Simulation summary

Calculations on an ideal fcc Ir crystal (pulled normal to (210) at 0 K with the lateral lattice held and no shear, in its smallest cell, which allows no slip, tension positive) with GGA-PBEsol yield a normal stress at 31.5% elongation of 50.7 GPa, a normal stress at 33% elongation of 50.6 GPa, a normal stress at 36% elongation of 50.5 GPa and a normal stress at 39% elongation of 50.3 GPa. Calculations on the substitutionally Tl-doped Σ9 (221)[1-10] symmetric tilt boundary in fcc Au (one Tl atom per 0.51 nm² of boundary, pulled along its normal at 0 K with the lateral lattice held, 76-site bicrystal 5.8 Å across at its narrowest with boundaries 13 Å apart, strain counted from the clean bicrystal's length, tension positive) with RPBE (remark: not fully relaxed) yield a normal stress at 15.75% elongation of 3.2 GPa, a normal stress at 16.5% elongation of 3.1 GPa and a normal stress at 18% elongation of 3.1 GPa. Calculations on a perfect crystal of hcp Ru (pulled normal to (10-15) at 0 K with the lateral lattice held and no shear, in its smallest cell, which allows no slip, tension positive) with RPBE yield a normal stress at 13.5% elongation of 35.0 GPa, a normal stress at 15% elongation of 33.0 GPa and a normal stress at 18% elongation of 30.1 GPa. With GGA-PBEsol, we obtain for H interstitial at the Σ5 (210)[001] symmetric tilt GB in fcc Cu (one H atom per 0.14 nm² of boundary, pulled along its normal at 0 K with the lateral lattice held, 30-site bicrystal 3.6 Å across at its narrowest with boundaries 12 Å apart, strain counted from the clean bicrystal's length, tension positive) a normal stress at 0% elongation of -2.1 GPa, a normal stress at 3% elongation of 3.6 GPa, a normal stress at 6% elongation of 8.3 GPa, a normal stress at 9% elongation of 12.1 GPa, a normal stress at 12% elongation of 15.0 GPa and a normal stress at 15% elongation of 17.0 GPa.